Computed values

crystal & symmetry & case & method & remark & result \\
\hline
4H-carborundum & - & Fe$_{i}$ center, 4H polytype, neutral charge state, 2 unpaired electrons, directionally averaged & PBEsol (partly with r²SCAN force constants) + T-matrix and Boltzmann transport & the same calculation in r2SCAN missed its lab check; leaves out scattering by the defect's spin or reorientation; rough, as it's largely extrapolated to long waves; from a small supercell, whose images affect the defect strongly; rough, as its distortion may be an artifact of one k-point & lattice thermal conductivity at 300 K (1e21 defects/cm³) 58.6 W/(m K) \\
zinc blende boron monophosphide & F$\bar{4}$3m & Cr$_{B}$ center, 1×10^20 uncharged defects per cm³, each with 3 unpaired electrons & PBEsol (partly with r²SCAN force constants) + T-matrix and Boltzmann transport & the same calculation in r2SCAN missed its lab check; leaves out scattering by the defect's spin or reorientation; rough, as its electronic state depends on the k-points; sensitive to a small gap between the defect's levels & lattice thermal conductivity at 300 K (free paths limited by boundaries to 20 nm) 23.8 W/(m K); lattice thermal conductivity at 300 K (free paths limited by boundaries to 100 nm) 47.2 W/(m K); lattice thermal conductivity at 300 K (free paths limited by boundaries to 1000 nm) 66.7 W/(m K) \\
wurtzite AlN & P63mc & P on N's site, neutral, 1e20 defects/cm³, averaged over directions & PBEsol (partly with r²SCAN force constants) + T-matrix and Boltzmann transport & the same calculation in r2SCAN missed its lab check & lattice thermal conductivity at 300 K (free paths limited by boundaries to 20 nm) 28.2 W/(m K); lattice thermal conductivity at 300 K (free paths limited by boundaries to 100 nm) 59.1 W/(m K); lattice thermal conductivity at 300 K (free paths limited by boundaries to 1000 nm) 103 W/(m K) \\
C & Fd-3m & Sn on C's site, neutral & HSE06 (partly with r²SCAN force constants) + T-matrix and Boltzmann transport & the same calculation in r2SCAN missed its lab check; rough, as it's largely extrapolated to long waves; from a small supercell, whose images affect the defect strongly & lattice thermal conductivity at 300 K (1e21 defects/cm³) 124 W/(m K) \\
alpha-gallium sesquioxide & R$\bar{3}$c & As$_{O}$ center, direction-averaged, q = -1, n$_{def}$ = 1e20 cm⁻³, carrier-phonon scattering not included & PBEsol (partly with r²SCAN force constants) + T-matrix and Boltzmann transport & the same calculation in r2SCAN missed its lab check on dopants that give free carriers & lattice thermal conductivity at 300 K (with only the defect's mass change) 14.7 W/(m K) \\
zinc-blende InP & F-43m & vacancy on In's site, charge -3, no free-carrier scattering & HSE06 (partly with r²SCAN force constants) + T-matrix and Boltzmann transport & the same calculation in r2SCAN missed its lab check on dopants that give free carriers; the defect's scattering is probably a little low; the change in the bonds probably reaches beyond the atoms calculated; rough, as it's largely extrapolated to long waves; from a small supercell, whose images affect the defect strongly; a lower structure may have been missed; this charge state may not be the stable one & lattice thermal conductivity at 300 K (1e21 defects/cm³) 6.00 W/(m K) \\
bixbyite In2O3 & Ia-3 & F on O's site, charge +1, no free-carrier scattering, 1e20 defects/cm³ & HSE06 (partly with r²SCAN force constants) + T-matrix and Boltzmann transport & the same calculation in r2SCAN missed its lab check on dopants that give free carriers; the defect's scattering is probably a little low; the change in the bonds probably reaches beyond the atoms calculated & lattice thermal conductivity at 300 K (with only the defect's force-constant change) 12.4 W/(m K) \\
ZnInGaO4 & R3m & Cr on In's site, ordered model, neutral, 3 unpaired electrons, 1e20 defects/cm³ & r²SCAN + T-matrix and Boltzmann transport & this method missed its lab check; leaves out scattering by the defect's spin or reorientation; the real, disordered material conducts heat much less well & lattice thermal conductivity at 300 K (perpendicular to c) 25.4 W/(m K); lattice thermal conductivity at 300 K (along c) 18.9 W/(m K) \\
zinc blende aluminium antimonide & - & In$_{Al}$ center, uncharged defects, concentration 1×10^20 cm^-3 & r²SCAN + T-matrix and Boltzmann transport & this method missed its lab check & lattice thermal conductivity at 300 K (with only the defect's mass change) 35.4 W/(m K); lattice thermal conductivity at 300 K (with only the defect's force-constant change) 51.5 W/(m K) \\
wurtzite gallium mononitride & P6$_3$mc & H$_{i}$ center, +1 charge state, excluding phonon scattering by free carriers, isotropic average & r²SCAN + T-matrix and Boltzmann transport & this method missed its lab check on dopants that give free carriers; the defect's scattering is probably a little low; rough, as an atom is too loosely held to be harmonic & lattice thermal conductivity at 300 K (1e17 defects/cm³) 239 W/(m K); lattice thermal conductivity at 300 K (1e18 defects/cm³) 231 W/(m K); lattice thermal conductivity at 300 K (1e19 defects/cm³) 189 W/(m K); lattice thermal conductivity at 300 K (1e20 defects/cm³) 101 W/(m K); lattice thermal conductivity at 300 K (1e21 defects/cm³) 39.4 W/(m K) \\
zinc blende GeSi & - & Mn$_{Ge}$ center, chemically ordered model, uncharged defects at 1E20/cm³, 3 unpaired e⁻ per defect & PBEsol (partly with r²SCAN force constants) + T-matrix and Boltzmann transport & the same calculation in r2SCAN missed its lab check; leaves out scattering by the defect's spin or reorientation; rough, as its electronic state depends on the k-points; the real, disordered material conducts heat much less well & lattice thermal conductivity at 300 K (free paths limited by boundaries to 20 nm) 6.73 W/(m K); lattice thermal conductivity at 300 K (free paths limited by boundaries to 100 nm) 12.3 W/(m K); lattice thermal conductivity at 300 K (free paths limited by boundaries to 1000 nm) 17.3 W/(m K) \\
β-trisilicon tetranitride & - & As$_{Si}$ center, orientationally averaged, 1×10²⁰ cm⁻³ defects in the -1 charge state, As displaced on relaxation into an interstitial–vacancy-like pair, without phonon–carrier scattering & HSE06 (partly with r²SCAN force constants) + T-matrix and Boltzmann transport & the same calculation in r2SCAN missed its lab check on dopants that give free carriers; may not be converged in the phonon mesh; this method makes the pure crystal's conductivity far too high & lattice thermal conductivity at 300 K (with only the defect's mass change) 120 W/(m K) \\